DFT results

| formula | symmetry | case | functional | remark | result |
|---|---|---|---|---|---|
| Sc2Te3 (scandium(III) telluride) | R-3m | two-dimensional (2D) nanosheet, 1 layer | LDA | - | cleavage energy 0.3 J/m² |
| ordered TiS0.25Se1.75 | Pm | phosphorus at the selenium position (site 7 of 7), 1 in 28 | LDA | doubtful: it includes the strain energy of another functional's geometry | substitution energy 1.0 eV |